Calculated properties

LaO₂ in No. 2
functional: DFT (r2SCAN)
rigidity modulus: 42.7 GPa
Young modulus: 113 GPa
lateral contraction ratio ν: 0.32
calculated density: 5.77 g/cc
inverse volume compressibility: 100 GPa
A_U: 0.77